Calculated properties

Calculations on BaSrRu2O6 (P63/mmc) with SevenNet-l3i5 (machine-learned potential) (remark: doubtful: the cell and its end members may not have kept one structure) yield an energy of mixing from BaRuO3 and SrRuO3 in the P63/mmc structure of -2.657 meV/atom.